Simulation summary

Calculations on the reactant complex of the gas-phase reaction MoCp2 + Si(NH2)4 → MoH(NHSi(NH2)3)Cp2 (triplet; second reactant: a molecular model of an amino group; surface modeled: silicon nitride) with r2SCAN-D4//ωB97X-D3(BJ) (remark: not checked against measurements) yield an enthalpy at 298 K relative to the separated reactants of -23.1 kJ/mol.
Calculations on a chlorine-for-oxygen substitution in magnesia (each chemical potential set to the energy per atom of the pure element) with rev-vdW-DF2 with HSE06 band edges (remark: not checked against measurements) yield a formation energy with Fermi level in mid gap of 4.56 eV and a most stable charge with Fermi level in mid gap of 1 e.
Calculations on the reaction Si-O + NH3 → Si-NH2 + H-O of one molecule with one Si-O bond in non-crystalline SiOₓ of composition x = 1.75 (Si₄₀O₇₀ cell) (for a representative 1.63 Å Si–O bond, attacked Si coordinated by 3 O and 1 Si, leaving O by 2 Si, Si–O–Si angle 147°) with r2SCAN+rVV10 (remark: this method missed its lab check on reaction energies; the glass is a bond-switching model; other bonds change too; the attacked bond doesn't fully break) yield a free energy of reaction (each gas at 1 bar, 25 °C) of 1.66 eV, a free energy of reaction (each gas at 1 bar, 400 °C) of 2.31 eV and a free energy of reaction (each gas at 1 bar, 900 °C) of 3.13 eV.
Calculations on P substituting for Ru at the Σ3 (112)[1-10] symmetric tilt grain boundary in CsCl-type RuAl (4.59 solute atoms per nm²) with PBEsol + Landauer transport (remark: the same calculation in r2SCAN missed its lab check on pure metals' clean boundaries; the solute changed the boundary's structure; may not be converged) yield a specific resistance added to the clean boundary's of 1.44 fΩ m², a specific resistance of 2.06 fΩ m², a mean electron reflection probability of 73.8 % and a Landauer conductance per area of 0.3576 ×10¹⁵ S/m².